First-principles data

Q: What does r²SCAN give for the point defect Ge_Si in SrPdAuSi2 (I-4m2, tetragonal) (1 in every 10 substituted)?
A: The ΔE_sub is 0.02 eV.

Task: estimate the PBEsol result for the (001) face of potassium dioxodithiomolybdate (K2MoO2S2) (C2/c, monoclinic) (12.3 Å thick).
Answer: calculated band gap Eg 2.23 eV

Task: estimate the PBEsol result for the FeSn4(101) surface (P4/mcc, tetragonal) (6.4 Å thick).
Answer: mean distance to the closest neighbouring atom 2.520 Å, distance between the top and bottom atomic planes of the slab 5.078 Å and shortest interatomic distance d_min 2.459 Å

Q: What does PBEsol give for Ni substituting for Au in NaAuO2 (Cmcm) (1 in 8)?
A: The ΔE_sub is -1.29 eV.

Task: estimate the HSE06 result for the (11-20) surface of CrAlF6 (R-3) (12.4 Å film).
Answer: EA 5.68 eV

Task: estimate the HSE06 result for MgCdZnO3 (C2/m, monoclinic) (remark: doubtful: it includes the strain energy of another functional's geometry).
Answer: enthalpy of formation -1.71 eV/atom

Task: estimate the r²SCAN result for Ba2Pt3Zn6 (P-62m, hexagonal).
Answer: volume 21.0 Å³ per atom

Task: estimate the WC result for Fe substituting for Co in SrCo2Al9 (P6/mmm) (1 in 4) (remark: doubtful: it includes the strain energy of another functional's geometry).
Answer: ΔE_sub 0.53 eV

Q: What does rVV10 give for the point defect V_Pt (q = 0) (site 2 of 2) in TiSnPt2S8 (P3m1, trigonal) (36-atom simulation cell) (remark: doubtful: the moment doesn't fit the electron count, so bands are partly filled on this k-mesh)?
A: The M_tot per cell is 2.763 μ_B and the largest on-site spin moment is 0.426 μ_B.

Q: What does r2SCAN+rVV10 give for the point defect V_Cu (q = 0) in Ba2CuF6 (Cmce, orthorhombic) (36-atom host supercell, chemical potentials taken from the elemental phases) (remark: doubtful: it includes the strain energy of another functional's geometry)?
A: The formation energy is 3.84 eV.

Q: What does vdW-DF2 give for the CoPdNi2(110) surface (P4/mmm, tetragonal) (3.6 Å thick)?
A: The work function Φ is 5.28 eV.

Q: What does r²SCAN give for IrPdNi2Si2 (P4mm)?
A: The unit cell dimension a is 3.496 Å and the lattice parameter c is 6.054 Å.

Task: estimate the r²SCAN result for the (010) face of carborundum (SiC) (Amm2, orthorhombic) (9.4 Å thick).
Answer: mean distance to the closest neighbouring atom 1.776 Å, distance between the top and bottom atomic planes of the slab 8.738 Å and shortest interatomic distance d_min 1.532 Å

Q: What does r²SCAN give for the (110) surface of Ti4WCo3 (P4/mmm) (8.5 Å film)?
A: The E_surf is 2.23 J/m².

Task: estimate the r²SCAN result for Zn substituting for Ga in PdNiCuGa (I-4m2) (1 in 8).
Answer: unit cell dimension a 3.860 Å, lattice parameter c 6.742 Å, average nearest-neighbor distance at the 12-coordinate dopant site 2.619 Å and change in cell volume per atom -0.133 %

Task: estimate the r²SCAN result for YSc4Al3N8 (R3m, rhombohedral).
Answer: enthalpy of formation -1.75 eV/atom

Q: What does r2SCAN+SOC give for the Ca3Pt2In3(10-10) surface (P-62m, hexagonal) (6.4 Å thick)?
A: The E_surf is 0.91 J/m².

Q: What does HSE06 give for a (11-20)-oriented film of MgYPt4Al2 (thickness ≈ 9 Å, indices referred to the ordered cell, Li substituted for the outermost Mg)?
A: The density of states N(E) averaged over approximately EF ± 0.2 eV is 0.374 states/eV per atom.

Task: estimate the HISS result for the (10-11) surface of Ac2S2Te (P-3m1) (11.1 Å film).
Answer: EA 1.49 eV

Task: estimate the PBEsol result for the (10-10) surface of Ca2Au6Sb (P-3m1) (22.0 Å film).
Answer: density of states N(E) averaged over approximately EF ± 0.2 eV 0.331 states/eV per atom

Q: What does HSE06 give for NiCuF6 (R-3, rhombohedral) (remark: doubtful)?
A: The largest on-site spin moment is 1.184 μ_B.

Task: estimate the r²SCAN result for the point defect Se_Te (next to 2 Cd and 2 Hg) in ordered Cd0.75Hg0.25Te (P-4m2, tetragonal) (x_Se = 12.5%).
Answer: unit cell dimension a 4.609 Å, lattice parameter c 13.00 Å, average nearest-neighbor distance at the 4-coordinate dopant site 2.705 Å and change in cell volume per atom -2.316 %

Task: estimate the HSE12s result for the ThCu2P2(11-20) surface (P-3m1, trigonal) (5.9 Å thick).
Answer: EA 3.58 eV

Q: What does HSE06 give for the (001) surface of Mo3Pd2N (P4132) (6.8 Å film)?
A: The work function Φ is 4.30 eV.